Computed values

[PBEsol on r²SCAN geometries] an extra Sb atom in amorphous Al2O3, charge +1, Fermi level at mid-gap, mean over cells' lowest sites (remark: not checked against measurements; a learned potential made the glass): solution energy with a gas-phase Sb atom as reference = -0.71 eV
[harmonic transition-state theory on RPBE//rev-vdW-DF2] the reaction Al(Me-amd)(CH3)* → Al(CH3)* + Me-amd* on Al/Cu-terminated θ-CuAl2(101), Me-amd: N,N'-dimethylacetamidinate: base-10 logarithm of the forward reaction rate constant in s⁻¹ at 200 °C = 4.6, base-10 logarithm of the forward reaction rate constant in s⁻¹ at 300 °C = 5.7, base-10 logarithm of the forward reaction rate constant in s⁻¹ at 400 °C = 6.6, log10 kb (s⁻¹ per site, unit coverages) at 300 °C = 7.2
[LC-ωPBE] threefold-coordinated Si atom (O_3≡Si•) near the interface of SiO2 on Si(001) (model 2), 2.6 Å into the amorphous SiO2 from interface 1, total charge 0, reaction: Si• + H2O → Si-OH + H (remark: one path at one site in one model; the bonds that change differ from those named; not checked against measurements): apparent activation energy relative to the separated neutral dangling bond and gas-phase H2O = 0.71 eV
[rev-vdW-DF2] Al_3 adsorbed on TMS-functionalized α-cristobalite SiO2(101) (2.4 O-TMS and 2.4 OH groups per nm²), prior to any reaction with the substrate (remark: the same calculation in r2SCAN+rVV10 missed its lab check; may include a change of the surface itself; an atom lies within the surface; rests on an intact structure that is metastable against reacting with the surface; the flat form isn't level): energy of the heaped or upright form relative to the flat-lying form = -0.28 eV